According to r²SCAN, hexagonal CaScB$_{4}$ [P6/mmm, No. 191] has a ρλ along the c-axis of 149.3 10⁻¹⁶ Ω m².
At the GGA-PBEsol level, hexagonal MgZnGa [P6$_{3}$/mmc, No. 194] shows a ρλ along the c-axis of 6.660 10⁻¹⁶ Ω m².
At the GGA-PBEsol level, hexagonal ZrNiP [P6$_{3}$/mmc, No. 194] shows a ρλ along the c-axis of 9.448 10⁻¹⁶ Ω m².
According to GGA-PBEsol, rhombohedral Zr$_{3}$C$_{2}$ [R$\bar{3}$m, No. 166] has a ρλ along the c-axis of 43.72 10⁻¹⁶ Ω m².
At the r²SCAN level, tetragonal SrIn$_{4}$ [I4/mmm, No. 139] shows a ρλ along the c-axis of 63.49 10⁻¹⁶ Ω m².
According to GGA-PBEsol, tetragonal RuRh$_{2}$Al$_{3}$ [P4/mmm, No. 123] (at the lattice parameters of RuCo$_{2}$Al$_{3}$) has a ρλ along the c-axis of 17.71 10⁻¹⁶ Ω m².
According to r²SCAN, Zn2Sb [P63/mmc] has a ρλ along the c-axis of 6.939 10⁻¹⁶ Ω m².
At the GGA-PBEsol level, tetragonal AuSn$_{2}$In [I4/mmm, No. 139] (at the lattice parameters of AuAg$_{2}$In) shows a ρλ along the c-axis of 5.922 10⁻¹⁶ Ω m².
According to r²SCAN, hexagonal InZrAg [P6$_{3}$/mmc, No. 194] (at the lattice parameters of MgZrAg) has a ρλ along the c-axis of 5.173 10⁻¹⁶ Ω m².
According to r²SCAN, tetragonal ZrTiSi [P4/nmm, No. 129] has a ρλ along the c-axis of 23.57 10⁻¹⁶ Ω m² and a ΔE relative to P$\bar{6}$2m of 26.44 meV per atom.
According to GGA-PBEsol, tetragonal Zr$_{4}$Cd [I4/mmm, No. 139] has a ρλ along the c-axis of 22.19 10⁻¹⁶ Ω m², a Poisson's ratio from the Hill-averaged bulk and shear moduli of 0.325, a v$_{L}$ (polycrystal) of 4.488 km s⁻¹, an isotropic aggregate V$_{S}$ of 2.284 km s⁻¹ and a Debye temperature from elastic constants of 273.2 K.
According to GGA-PBEsol, Zr3CN2 [P-3m1] (on the lattice of Ti3CN2) has a ρλ along the c-axis of 7.179 10⁻¹⁶ Ω m².